We ran PBEsol ΔSCF on r2SCAN+rVV10 geometries on a surface N atom (bonded to 2 Si, and to O of the adsorbate; 0.3 Å below the adsorbate-free surface's top heavy atom) beside intact adsorbed O2 on clean (0001) surface of β-Si$_{3}$N$_{4}$ (coverage 0.67 × 10¹⁴ cm⁻²) (remark: its lab check passed, but had no case like this; the surface is metastable, as it has a lower form; at best metastable, as a reacted form is lower) and found that its core-level N 1s binding energy (from the vacuum level of the adsorbate-free surface, calibrated to one measured line) is 405.30 eV and its core-level N 1s binding-energy shift (relative to the substrate's own line) is 2.49 eV.
When HfCl4 adsorbed on a full inhibitor layer of dichlorodimethylsilane (bound by SiMe2Cl2 + H* → SiC2H6Cl* + HCl; 2.8 per nm²), less one molecule per cell, on OH-terminated amorphous SiO$_{2}$ (4.1 OH nm⁻²) (1.45 nm² slab cell, gas phase at 10 Pa) is calculated with transition-state theory on r2SCAN+rVV10 (remark: not checked against measurements; one patch of a glass that a learned potential made; the slab has a lower form; with estimated vibrations), the log10 of the equilibrium fractional coverage by the intact molecule, ignoring reactions (250 °C) is -4.8.
We ran ωB97M-V//ωB97X-D3(BJ) on the gas-phase dissociation Rh(CO)(NO) → Rh(NO) + CO (remark: not checked against measurements) and found that its bond dissociation energy at 0 K is 1.66 eV.
We ran r2SCAN+rVV10 on a surface Co atom (bonded to 7 Si, and to N of the adsorbate; 0.5 Å below the adsorbate-free surface's top heavy atom) beside intact adsorbed NH2 on pristine CoSi$_{2}$(111) terminated by a complete Si–Co–Si triple layer (coverage 0.91 × 10¹⁴ cm⁻²) and found that its shortest bond length Co-Si is 2.29 Å, its longest bond length Co-Si is 2.41 Å and its bond length Co-N (to the adsorbate) is 2.06 Å.
We ran PBE0-D3(BJ) on the gas-phase reaction P(NMe2)3 + HF → PF(NMe2)2 + HNMe2 (remark: not checked against measurements; the barrier from the reactants' complex may be much higher) and found that its activation enthalpy at 298 K (one step, from separated reactants) is 62.7 kJ/mol and its activation entropy at 298 K and 1 bar (one step, from separated reactants) is -147 J/(mol K).
When one magnesium atom on a free-standing graphene sheet with a single carbon vacancy is calculated with r2SCAN+rVV10 (remark: this method missed its lab check), the binding energy (at its deepest site, against the free atom, positive if bound) is 2.04 eV, the energy relative to the free atom (at the transition state for passing through) is 0.78 eV, the energy relative to bulk Mg (at its deepest site) is -0.23 eV, the energy relative to bulk Mg (at the transition state for passing through) is 2.59 eV, the energy relative to an adatom on the pristine sheet (at its deepest site) is -1.90 eV and the energy relative to an adatom on the pristine sheet (at the transition state for passing through) is 0.92 eV.
When a Co self-interstitial in cubic cobalt monosilicide (P2$_{1}$3, cubic) is calculated with r2SCAN + defect scattering theory (remark: not checked against measurements; only the initial slope, as a whole at.% may add far less; may not be converged with the cell's size; the functionals differ widely), the residual resistivity in the dilute limit is 1290 μΩ cm per at.%.
When polar orthorhombic (Pca21) Hf0.5Zr0.5O2 with Y on 6.25% of the cation sites and compensating vacancies on 1.56% of the O sites ((111) film at 0% biaxial strain, one quasi-random Hf15Zr15Y2O63 cell, single domain, axis 1 the long one and 3 along the polarization as counted from fluorite) is calculated with r2SCAN (remark: not checked against measurements), the elastic constant C44 is 85 GPa, the elastic constant C55 is 77 GPa and the elastic constant C66 is 114 GPa.
When a substrate-free HfO$_{2}$ film 6 cation layers thick, cut parallel to the (110) plane of the tetragonal P42/nmc crystal (indexing cell: 3.6 × 3.6 × 5.2 Å, adsorbate: O (as peroxide), coverage per face: 1 O per 26 Å² cell) is calculated with r2SCAN+rVV10 (remark: not checked against measurements; it may have no barrier to the lower form; only metastable), the mean bond length of O bound to 2 cations (at the surface) is 2.02 Å, the mean Bader charge of O bound to 2 cations (at the surface) is -1.24 e, the mean bond length of O bound to 4 cations (at the surface) is 2.23 Å, the mean Bader charge of O bound to 4 cations (at the surface) is -1.33 e, the mean bond length of peroxide O bound to 2 cations (at the surface) is 2.21 Å and the mean Bader charge of peroxide O bound to 2 cations (at the surface) is -0.69 e.
We ran r2SCAN ΔSCF on r2SCAN+rVV10 geometries on a Cl atom (bonded to Sn; accepting an H bond from O; one of 4 alike) of intact adsorbed SnCl4 on hydroxyl-terminated α-Al$_{2}$O$_{3}$(0001) at a bridging OH coverage of 15.3 nm⁻² (coverage 0.73 × 10¹⁴ cm⁻²) (remark: not checked against measurements; a bond of the surface opens) and found that its core-level Cl 2p3/2 binding-energy shift (relative to Cl bonded to Sn in gaseous SnCl4) is -2.84 eV, its initial-state part of the Cl 2p3/2 shift (relative to Cl bonded to Sn in gaseous SnCl4) is -1.84 eV and its final-state (screening) part of the Cl 2p3/2 shift (relative to Cl bonded to Sn in gaseous SnCl4) is -1.00 eV.
We ran ωB97X-D3(BJ) on gaseous Ni(C2Me2)(CO)2⁻ (doublet, anion of: (2-butyne)dicarbonylnickel) (remark: more diffuse functions might bind the anion more; the ion is at best metastable) and found that its shortest Ni-C distance (center to ligand) is 1.778 Å, its longest Ni-C distance (center to ligand) is 1.934 Å, its C-Ni-C angle is 112 degrees and its C-Ni-C2Me2 angle is 124 degrees.
When a C atom (in C6H16NSi; bonded to H, 2 C and N; one of 2 alike) of reacted SiH3(NiPr2) (split into C6H16NSi (on Si) and H (on Si)) on bare Si(100), with buckled dimers (p(2×2)) (coverage 0.85 per nm²) is calculated with HSE06 ΔSCF on r2SCAN+rVV10 geometries (remark: its lab check passed, but had no case like this; other products may be lower), the core-level C 1s binding energy (from the vacuum level of the adsorbate-free surface, calibrated to one measured line) is 291.41 eV.
We ran r2SCAN on an O atom (of a hydroxyl; neighbours Zn at 1.91 Å (which has 3 O), Ga at 1.95 Å (4 O); H at 0.972 Å; 0.97 Å from the defect) at interstitial H (charge +1; as a hydroxyl; nearest metals Zn at 2.4 Å, Ga at 2.5 Å, Zn at 2.7 Å, Zn at 3.3 Å and Zn at 3.3 Å) in amorphous InGaZnO4 of low density (4.75 g/cm³) (remark: such values missed their lab check; a learned potential made the glass; includes a lasting rearrangement of the glass) and found that its quadrupole coupling C_Q of ¹⁷O is 7.00 MHz and its field-gradient asymmetry η is 0.76.
We ran r2SCAN on an O atom (bonded to 3 In and 1 Ga; 2.96 Å from the defect) at an O vacancy (charge +2; the missing O was bonded to 3 In and 1 Ga; nearest metals In at 2.1 Å, In at 2.5 Å, In at 2.5 Å, Ga at 2.8 Å and Ga at 3.7 Å) in amorphous indium gallium zinc oxide with an atomic ratio of In:Ga:Zn = 3:2:1 (remark: not checked against measurements; a learned potential made the glass; without the cell's charged background, about 0.2 eV higher per unit of positive charge; with the core hole its sign may differ) and found that its initial-state O 1s binding-energy shift (relative to its element's mean in the defect-free film) is -0.23 eV and its initial-state O 1s binding-energy shift (relative to the same atom without the defect) is 0.01 eV.
When Al,W-codoped polar orthorhombic Hf$_{0.5}$Zr$_{0.5}$O$_{2}$ (Pca2₁) with 12.5% Al and 6.25% W on the cation sites (fully relaxed Hf$_{13}$Zr$_{13}$Al$_{4}$W$_{2}$O$_{64}$ supercell, one special quasi-random structure) is calculated with r2SCAN+rVV10, the density is 7.854 g/cm³ and the effective polar phonon frequency is 281 cm-1.
We ran transition-state theory with Eckart tunneling on PW6B95-D3(BJ)//ωB97X-D3(BJ) on the gas-phase protolysis TiF4 + HI → TiF3I + HF (remark: the same calculation in ωB97M-V missed its lab check on rates) and found that its log10 of the rate constant in cm³ molecule⁻¹ s⁻¹ (100 °C, high-pressure limit) is -22.1, its log10 of the rate constant in cm³ molecule⁻¹ s⁻¹ (200 °C, high-pressure limit) is -20.1, its log10 of the rate constant in cm³ molecule⁻¹ s⁻¹ (300 °C, high-pressure limit) is -18.8 and its log10 of the rate constant in cm³ molecule⁻¹ s⁻¹ (400 °C, high-pressure limit) is -17.8.
We ran r2SCAN+rVV10 on free-standing monolayer 1T-PtS2 with one S vacancy in the upper face (simulation cell: periodic layer of 47 atoms) and found that its highest filled level relative to the vacuum (upper face) is -6.29 eV and its lowest empty level relative to the vacuum (upper face) is -5.02 eV.
We ran HSE06 on Cl-decorated O vacancy near the interface of amorphous Al$_{2}$O$_{3}$ on amorphous InGa$_{3}$Zn$_{2}$O$_{8}$ (0.7 Å deep in a-Al$_{2}$O$_{3}$, measured from interface 1) (remark: one site in one model; a lower structure may be missing; not checked against measurements) and found that its binding energy (positive if bound) relative to a free Cl atom (Fermi level at the VBM of amorphous InGa3Zn2O8) is -0.38 eV, its binding energy (positive if bound) relative to a free Cl atom (Fermi level at mid-gap of amorphous InGa3Zn2O8) is 1.05 eV and its binding energy (positive if bound) relative to a free Cl atom (Fermi level at the CBM of amorphous InGa3Zn2O8) is 2.48 eV.
When an excess Al atom in non-crystalline MgSiO$_{3}$ (net charge +1, mean of per-cell minimum-energy sites) is calculated with r2SCAN (remark: this method missed its lab check; a learned potential made the glass), the distance from Al to its nearest atom is 1.73 Å.
When polar orthorhombic Hf$_{0.5}$Zr$_{0.5}$O$_{2}$ whose cation sites are 12.5% La and 6.25% Si, with 3.12% of the O sites vacant to compensate (fully relaxed Hf$_{13}$Zr$_{13}$La$_{4}$Si$_{2}$O$_{62}$ supercell, one special quasi-random structure) is calculated with r2SCAN+rVV10, the mean Born effective charge of La is 4.24 e, the mean Born effective charge of Hf is 5.13 e, the mean Born effective charge of Zr is 5.28 e, the mean Born effective charge of Si is 3.73 e and the mean Born effective charge of O is -2.58 e.
When gaseous GeEt4 is calculated with PBE0-D3(BJ), the Ge-C distance (centre to ligand) is 1.962 Å, the intrinsic atomic orbital charge on the central Ge is 0.96 e and the Bader charge on the central Ge is 1.56 e.
We ran rev-vdW-DF2 on SiCl adsorbed on Cu(111) and found that its net Bader charge on the adsorbate is 0.23 e, its work function change on adsorption (one adsorbate per 0.9 nm²) is 0.05 eV and its highest harmonic wavenumber of the adsorbate is 570 cm-1.
When hydrolytic Si–N scission by liquid H2O in a Si(NHSiH$_{3}$)$_{2}$(OH)-NHSiH$_{3}$ cluster representing silicon nitride (direct mechanism in pure water, no adduct, 3 extra explicit H2O) is calculated with r2SCAN-D4/SMD//B3LYP-D4 (remark: this method missed its lab check; ωB97M-V's Si-N barriers are far below those from measured etch rates), the Gibbs energy barrier at 25 °C (largest rise from the reactants or any minimum reached first) is 91.6 kJ/mol and the log10 of the Eyring rate per bond in s⁻¹ (25 °C, in pure water) is -3.3.
When O_i defect in amorphous Ga-Zn oxide, cation ratio Ga:Zn = 5:1 (at a site where it rests at charge 0 as a peroxide ion, with O bonded to Ga at 1.94 Å, Ga at 2.27 Å, and O bonded to Ga at 1.92 Å, Zn at 2.25 Å, Ga at 2.32 Å) is calculated with DD-PBE0 (remark: a learned potential made the glass; not checked against measurements, and a related check on crystals missed; a single hole may be bound too weakly; one site in one model), the transition level below conduction band (0/-1) is 2.50 eV, the transition level below conduction band (-1/-2) is 2.38 eV, the transition level above valence band (0/-1) is 2.18 eV and the transition level above valence band (-1/-2) is 2.30 eV.
When the gas-phase NbF$_{5}$···SiH$_{2}$Cl$_{2}$ adduct formed prior to ligand exchange to NbHF$_{4}$ and SiHCl$_{2}$F (singlet spin state) is calculated with r2SCAN-D4//ωB97X-D3(BJ) (remark: not checked against measurements), the enthalpy at 298 K relative to the separated reactants is -23.1 kJ/mol.
When a free-standing 1.82 nm thick (110) film of NiAl (Pm-3m) (9 atomic layers, with 8.6 F atoms/nm² adsorbed in an ordered layer on the top face, 300 K, current along [1-10]) is calculated with RPBE on rescaled r2SCAN geometries (remark: not checked against measurements), the ballistic conductance per width is 20.1 G₀/nm, the ballistic conductance per cross-sectional area is 0.840 ×10¹⁵ S/m², the ratio to the bulk's ballistic conductance per area is 0.843, the ratio to the bulk's conductivity (at the same constant relaxation time) is 0.708 and the ratio to the clean film's ballistic conductance (along the same crystal direction) is 0.943.
We ran PBEsol on tetragonal (P42/nmc) HfO$_{2}$ doped with Ca on 3.12% of the cation sites, with compensating vacancies on 1.56% and uncompensated vacancies on 1.56% of the O sites (fully relaxed Hf$_{31}$CaO$_{62}$ supercell, one special quasi-random structure) (remark: the same calculation in r2SCAN+rVV10 missed its lab check; the tetragonal cell is distorted, and is tetragonal only on average) and found that its energy relative to the polar Pca21 phase is 46.4 meV per formula unit.
When the band of the bend of SiH bonded to two Ge and Si (2 modes per cell) at the reacting site after the step SiH2Cl2(g) → SiHCl2* + H* (at the two atoms of one dimer (bare Si and bare Si)) on clean Si0.25Ge0.75(001)-2×1 (2.5 nm² supercell) is calculated with r2SCAN+rVV10 (remark: the product may have lower forms), the harmonic wavenumber (intensity-weighted mean) is 610 cm-1 and the harmonic wavenumber with D in place of H is 458 cm-1.
We ran transition-state theory on rev-vdW-DF2//r2SCAN+rVV10 (no better than guessing on published processes) on the initial uptake of (cyclopentadienyl)tris(dimethylamido)hafnium after the inhibitor 1,2,4-triazole (100 Pa; a full layer wherever it stays) on bare W(110) vs. a-SiO$_{2}$ (4.1 OH/nm²) (p$_{precursor}$ = 10 Pa) (remark: this method missed its lab check on sticking probabilities; first steps on ideal surfaces, not a film's selectivity; one patch of a glass that a learned potential made; the slab has a lower form; this approach missed its lab check on selectivity; uptake on W(110) is rough) and found that its log10 of the uptake rate on W(110) over that on SiO2 (150 °C) is -7.5, its log10 of the uptake rate on W(110) over that on SiO2 (250 °C) is -8.2 and its log10 of the uptake rate on W(110) over that on SiO2 (350 °C) is -8.6.
When the reaction Hf(NMe2)4 → Hf(NMe2)3* + NMe2* (Hf(NMe2)4 = tetrakis(dimethylamido)hafnium) at a full inhibitor layer of benzaldehyde (bound by benzaldehyde → C7H5O* + ½ H2; 2.0 per nm²) on pristine W(110) (1.48 nm² surface unit cell) is calculated with r2SCAN+rVV10 (remark: not checked against measurements; from a constrained structure, not a true saddle; the inhibitors move aside, over an unknown barrier), the transition-state energy (relative to the separated reactants) is -0.05 eV, the activation barrier (from the adsorbed state) is 0.90 eV and the shift of the transition-state energy by the inhibitor (inhibited less uninhibited surface, each at its best site) is 3.53 eV.
We ran r2SCAN on r2SCAN+rVV10 geometries on one CH4 molecule in Si$_{27}$C$_{18}$O$_{45}$H$_{54}$ model of porous organosilicate glass (SiCOH) with two methyls for every three silicon atoms (remark: not checked against measurements; the glass is a bond-switching model) and found that its solution energy at the lowest site (from the free gas, negative if bound, median over 5 cells) is -0.08 eV.
We ran r2SCAN on rhombohedral InGaZnO$_{4}$ (R3m) with Ti substituting for 11.1% of the Zn (1.4×10²¹ dopants per cm³) (crystal with separate Ga and Zn layers, neutral dopants in a periodic supercell, undoped r2SCAN lattice parameters, without SOC) (remark: the same calculation in HSE06 missed its lab check; dopant states pin the Fermi level, so the carrier count is an estimate) and found that its rise of the absorption edge (undoped host with as many electrons in rigid bands) is 1.477 eV, its optical effective mass (undoped host with as many electrons in rigid bands) is 0.512 m_e and its unscreened plasma energy (undoped host with as many electrons in rigid bands) is 2.08 eV.